We ran r2SCAN on Pt6SnBi in #123 and found that its n(Bi 6s) per atom summed over filled states is 1.8, its normalized first moment of the occupied Bi 6s projected density of states about E_F is -11.65 eV, its n(Bi 6p) per atom summed over filled states is 2.9 and its normalized first moment of the occupied Bi 6p projected density of states about E_F is -5.67 eV.
We ran r2SCAN on Rh2ZrAl in #139 and found that its main component V_zz of the EFG tensor at Al is -0.05 ×10²¹ V/m², its aluminum electric field gradient (EFG) asymmetry parameter is 0.00, its Al quadrupolar coupling magnitude is 0.163 MHz and its highest NQR transition frequency for Al is 0.049 MHz.
We ran r2SCAN on EuTl3 in #221 and found that its reflectance at 450 nm is 71 %, its reflectance at 550 nm is 79 %, its reflectance at 633 nm is 81 % and its reflectance at 650 nm is 81 %.
We ran r2SCAN on V2Fe3Zn in P4/mmm and found that its absorption cross section per unit volume of a small sphere in water from 400 to 700 nm is 11 μm²/μm³ and its absorption cross section per unit volume of a small sphere in water from 700 to 1350 nm is 3.4 μm²/μm³.
We ran r²SCAN+rVV10 on Ba2MnTe3 in #62 and found that its C11 is 47.3 GPa, its C12 is 26.1 GPa, its C13 is 22.4 GPa, its C22 is 59.8 GPa, its C23 is 20.1 GPa and its C33 is 58.2 GPa.
We ran r2SCAN on Mg6Pd in #63 and found that its mean Mg Bader volume is 11.6 Å3 and its mean Pd Bader volume is 62.0 Å3.
When CrCoRh6 in P4/mmm is calculated with r2SCAN, the total magnetic moment per atom is 0.00 μ_B/atom.
When Sr2AuZn3Ge4 in #115 is calculated with r2SCAN, the N(E_F) with SOC is 0.30 per eV per atom.
We ran r2SCAN on TiMnNiAl in F-43m and found that its n(Ti 3d) per atom summed over filled states is 2.9, its normalized first moment of the occupied Ti 3d projected density of states about E_F is -2.08 eV, its n(Mn 3d) per atom summed over filled states is 6.2, its normalized first moment of the occupied Mn 3d projected density of states about E_F is -1.06 eV, its n(Ni 3d) per atom summed over filled states is 8.8 and its normalized first moment of the occupied Ni 3d projected density of states about E_F is -2.67 eV.
We ran r2SCAN on AgGaOS in #14 and found that its main component V_zz of the EFG tensor at O is -8.99 ×10²¹ V/m², its oxygen electric field gradient (EFG) asymmetry parameter is 0.27, its O quadrupolar coupling magnitude is 5.56 MHz, its highest NQR transition frequency for O is 1.65 MHz, its main component V_zz of the EFG tensor at S is 8.78 ×10²¹ V/m² and its sulfur electric field gradient (EFG) asymmetry parameter is 0.68.
When LuPtSn in #189 is calculated with r2SCAN, the reflectance dip wavelength is 440 nm and the reflectance at the dip is 41 %.
When Li6Sr3Ta2O11 in #51 is calculated with r2SCAN, the formation enthalpy is -2.81 eV per atom.
We ran r²SCAN+rVV10 on K5NaP2 in P63/mmc and found that its minimum sodium–phosphorus bond distance d_min is 2.65 Å, its minimum potassium–sodium bond distance d_min is 3.29 Å and its minimum potassium–phosphorus bond distance d_min is 3.29 Å.
We ran r²SCAN shifted to the HSE06 gap on K2PbBi2O6 in #12 and found that its long-wavelength limit of the optical refractive index n_∞ is 2.09, its electronic dielectric constant is 4.37, its index of refraction at 589 nm is 2.19, its birefringence in the long-wavelength limit is 0.245, its birefringence Δn at 589 nm is 0.295 and its direct absorption onset at α = 1 μm⁻¹ is 3.15 eV.
We ran r2SCAN on CdTi(SO4)3 in R3c and found that its minimum sulfur–oxygen bond distance d_min is 1.45 Å, its minimum titanium–oxygen bond distance d_min is 1.94 Å and its minimum cadmium–oxygen bond distance d_min is 2.24 Å.
We ran r2SCAN on Ca2NiPtZn in #44 and found that its main component V_zz of the EFG tensor at Ca is -2.72 ×10²¹ V/m², its calcium electric field gradient (EFG) asymmetry parameter is 0.91, its Ca quadrupolar coupling magnitude is 2.68 MHz, its highest NQR transition frequency for Ca is 0.523 MHz, its main component V_zz of the EFG tensor at Ni is -4.99 ×10²¹ V/m² and its nickel electric field gradient (EFG) asymmetry parameter is 0.49.
We ran r2SCAN on MnPt4CuGa2 in #123 and found that its main component V_zz of the EFG tensor at Mn is 0.48 ×10²¹ V/m², its manganese electric field gradient (EFG) asymmetry parameter is 0.00, its Mn quadrupolar coupling magnitude is 3.80 MHz, its highest NQR transition frequency for Mn is 1.14 MHz, its main component V_zz of the EFG tensor at Cu is 0.84 ×10²¹ V/m² and its copper electric field gradient (EFG) asymmetry parameter is 0.00.
When Ti4Co3Cu in #47 is calculated with r2SCAN, the shear modulus is 73.8 GPa, the elastic modulus is 190 GPa, the Poisson's ratio ν is 0.29, the D_calc is 6.58 g/cm^3, the bulk modulus under hydrostatic loading is 152 GPa and the elastic anisotropy (universal index) is 0.44.
We ran HSE06 on CoF2 in Pa-3 and found that its theoretical electronic band gap is 5.02 eV.
When C6H7N3O2 in #14 is calculated with r²SCAN+rVV10 shifted to the HSE06 gap, the direct absorption onset at α = 1 μm⁻¹ is 2.83 eV, the theoretical excess of the optical onset over the energy gap is 0.06 eV, the direct absorption onset at α = 10 μm⁻¹ is 2.93 eV, the linear absorption coefficient (direct transitions, 589 nm) is 0.00 per μm and the limiting efficiency of a 0.5-micrometre-thick solar cell based on the direct absorption spectrum is 6.5 %.
When SrAg2Ta2O7 in Immm is calculated with r2SCAN, the main component V_zz of the EFG tensor at Ta is -7.65 ×10²¹ V/m², the tantalum electric field gradient (EFG) asymmetry parameter is 0.23, the Ta quadrupolar coupling magnitude is 586 MHz and the highest NQR transition frequency for Ta is 125 MHz.
We ran r2SCAN on TiPt8Cu2 in #12 and found that its average Bader charge of Ti is 1.71 e, its average Bader charge of Pt is -0.32 e and its average Bader charge of Cu is 0.41 e.
We ran r2SCAN on Y3AgIn3Ge2 in #189 and found that its volume is 22.9 A^3/atom.
We ran r2SCAN on Y2NiPt4Al3 in #115 and found that its optical dielectric constant (real part, 633 nm) is -7.3 and its ε″(633 nm) is 17.